DFT results

With PBE0-D3(BJ)/SMD//B3LYP-D4, we obtain for Hf-O bond breaking by HBr(aq) in HfO2 modeled as a Hf(OH)3-OHf(OH)3 cluster (3 further explicit waters, etchant at 1 mol/L, its parts already together, a path on which the metal first binds the new group) (remark: this method missed its lab check; includes the metal's uptake of water; the metal may hold too few waters; forms with a further bridge, which can be much lower, were left out) a relative Gibbs energy of the pre-reactive complex (25 °C, separated reactants as zero) of -87.7 kJ/mol, a ΔG_TS1 relative to the sum of the isolated reactants (Hf–Br bond making, T = 25 °C) of -61.5 kJ/mol, a Gibbs energy with respect to the infinitely separated reactants of the intermediate with the bond intact and a new group other than water coordinated to the metal at 25 °C of -101.8 kJ/mol, a Gibbs free energy of TS2 (Hf–O bond cleavage) relative to the separated reactants at 25 °C of -52.5 kJ/mol and a free energy of the product complex with respect to the isolated reactants at 25 °C of -71.6 kJ/mol.